the reaction Pt(CH3)2(CO)2(g) + SiH4(g) → PtSi(s) + 2 CO(g) + 2 H2(g) + 2 CH3(g) was studied in optB88-vdW//rev-vdW-DF2 (remark: this method missed its lab check, putting depositions too far uphill), where its electronic reaction energy ΔEr equals 2.66 eV, its reaction Gibbs energy at 200 °C with all gaseous species at partial pressures of 1 bar equals -0.17 eV, its reaction Gibbs energy at 300 °C with all gaseous species at partial pressures of 1 bar equals -0.68 eV and its reaction Gibbs energy at 400 °C with all gaseous species at partial pressures of 1 bar equals -1.20 eV. In(OH)₂⁻ formation by electron attachment to gas-phase InH(OH)₂ with loss of a neutral hydrogen atom was studied in PBE0-D3(BJ)//ωB97X-D3(BJ) (remark: not checked against measurements), where its thermochemical threshold Eth(0 K) equals 0.47 eV. Within PBE0-D3(BJ)//ωB97X-D3(BJ), the gas-phase dissociative electron attachment e⁻ + SiClBrI → SiBrI + Cl⁻ (remark: not checked against measurements) is found to have a thermochemical threshold Eth(0 K) of -0.47 eV. Within ωB97X-D3(BJ), the gas-phase reaction Ru(C2H5)Cp(CO) + Si(OH)(OSiH3)3 → RuH(OSi(OSiH3)3)(C2H5)Cp(CO) (second reactant: a molecular model of a lone silanol; surface modeled: silica) is found to have a molar activation entropy from infinitely separated reactants along the singlet reaction path at 1 bar and 298 K of -218.5 J/(mol K) and a zero-point energy correction to the activation enthalpy from separated reactants (singlet pathway) of -1.5 kJ/mol. Within HSE06 ΔSCF on r2SCAN+rVV10 geometries, a Cl atom (in Cl4Si2; bonded to Si; Cl-Si 2.05 Å) of reacted Si2Cl6 (split into Cl4Si2 (on O and Zr) and 2 × Cl (on Zr)) on clean m-ZrO₂(1̄11) (0.75 nm⁻² coverage) (remark: its lab check passed, but had no case like this; other products may be lower) is found to have an EB(Cl 2p3/2) (adsorbate-free surface E_vac = 0, calibrated to one experimental line) of 205.75 eV. Within HSE06 ΔSCF on r2SCAN geometries, an In atom (with a share of the trapped electrons; neighbours O at 2.15, 2.16, 2.35 and 2.35 Å; nearest metal Zn at 2.96 Å; 1.63 Å from the defect) at an O vacancy holding one H (charge -1; as H on metal; the missing O was bonded to 1 Ga and 2 Zn; nearest metals In at 1.6 Å, In at 1.8 Å, Zn at 1.9 Å, Zn at 3.5 Å and In at 3.6 Å) in amorphous In-Ga-Zn oxide (In:Ga:Zn = 5:1:3) (remark: not checked against measurements; a learned potential made the glass; it may ionize in a larger cell; metals trap two of the electrons, and in HSE06 such forms are almost never as stable as charge +1; without the cell's charged background, about 0.2 eV higher per unit of positive charge) is found to have a core-electron binding energy shift ΔCEBE of In 3d from the In mean in the defect-free film of -0.46 eV. Within rev-vdW-DF2, (CH₃)₃CN adlayer on Si-terminated Mo₅Si₃(110) (slab cell with a surface area of 1.01 nm²) is found to have a work function for an areal density of 1.0 adsorbates per nm² of 4.35 eV, a q_Bader per adsorbate (average, 1.0 nm⁻²) of -1.16 e, a work function for an areal density of 2.0 adsorbates per nm² of 3.94 eV, a q_Bader per adsorbate (average, 2.0 nm⁻²) of -1.18 e, a work function for an areal density of 3.0 adsorbates per nm² of 3.52 eV and a q_Bader per adsorbate (average, 3.0 nm⁻²) of -1.26 e. Within HSE06-D3(BJ)//r2SCAN+rVV10, the reaction Hf(acac)2* + Hacac(g) → Hf(acac)3* + H* (on O) at a top Hf atom (originally bonded to 6 O) on clean m-HfO₂(1̄11) (1.31 nm² slab cell) (remark: not checked against measurements; a state may be metastable; crowded by its periodic images; the last uptake includes an O atom's return to its site) is found to have a ΔE_uptake of the ligand of -0.19 eV. Within rev-vdW-DF2//r2SCAN+rVV10, the reaction N2H4(g) → N2H3* + H* (dissociative adsorption; N2H3 goes to the Ga atom and H to the N atom) at two bonded surface atoms (bare Ga and bare N) on clean (101̄0) face of GaN (in-plane supercell area 1.32 nm²) (remark: r2SCAN+rVV10 missed its lab check on barriers) is found to have an activation energy from the adsorbed state of 0.66 eV, an apparent activation energy (TS relative to the separated reactants) of -1.35 eV and a reverse barrier of 1.53 eV. Within PBE0-D3(BJ) on r2SCAN+rVV10 geometries, the reaction Si-O + H2 → Si-H + H-O of one molecule with one Si-O bond in organosilicate glass (SiCOH) with CH3/Si = 1/3 (Si₃₀C₁₀O₅₅H₃₀ model) (one 1.63 Å bond chosen for a low-energy final state, first coordination shell 3 O + 1 C around the attacked Si and 2 Si around the leaving O, whose bond angle is 145°) (remark: the same calculation in r2SCAN+rVV10 missed its lab check on reaction energies; the glass is a bond-switching model) is found to have an E(product) − E(empty glass) − E(free molecule) of 0.58 eV. The reaction Hf(CH3COO)4* + 4 H* (on O) → Hf vacancy holding 4 H + Hf(CH3COO)4(g) at a top Hf atom (originally bonded to 5 O) on amorphous HfO₂ at zero adsorbate coverage (1.19 nm² slab cell) was studied in ωB97M-V//r2SCAN+rVV10 (remark: not checked against measurements; a state may be metastable; crowded by its periodic images; one patch of a glass that a learned potential made), where its energy required for desorption of the etch product equals 3.77 eV. A Ga atom (bonded to 4 O at 1.80 to 1.93 Å) in low-density a-InGaZnO₄ model with ρ = 5.24 g·cm⁻³ (pristine structure from quench run 4) was studied in LAK on r2SCAN geometries (remark: such values missed their lab check; a learned potential made the glass), where its quadrupole interaction constant C_Q of the ⁷¹Ga nucleus equals 24.9 MHz.